CNb2Sn (#12) by DFT (r2SCAN) → density of states at the Fermi level with spin-orbit coupling 0.48 per eV per atom
Sr2ScAlO5 (Ima2) by DFT (r2SCAN) → mh* (∥ c) 0.49 m₀, m*h,b 1.0 m₀
Ir4LaZn8 (#139) by DFT (r2SCAN) → orbital-resolved DOS at EF for La 5d (eV⁻¹ per La atom) 0.71, orbital-resolved DOS at EF for La 4f (eV⁻¹ per La atom) 0.048, orbital-resolved DOS at EF for Ir 5d (eV⁻¹ per Ir atom) 0.45, orbital-resolved DOS at EF for Zn 3d (eV⁻¹ per Zn atom) 0.012
AsClF3Tl (#2) by DFT (r2SCAN) → electron DOS mass mde 0.98 m₀, effective density of states in the conduction band at 300 K 2.4e+19 per cm³, energy separation to the next conduction band 0.38 eV, hole effective mass 3.7 m₀, mh* (DOS) 5.2 m₀, effective density of states in the valence band at 300 K 2.9e+20 per cm³